{"compound": "NbOI2", "space_group": "C2/m", "method": "r2SCAN+rVV10", "remark": "doubtful: it includes the strain energy of another functional's geometry", "E_form [eV per atom]": -1.60}
{"compound": "Zr2SnS6", "space_group": "C2/m", "system": "on the lattice of Zr2TiS6", "method": "rVV10", "theoretical minimum vertical band gap [eV]": 0.952}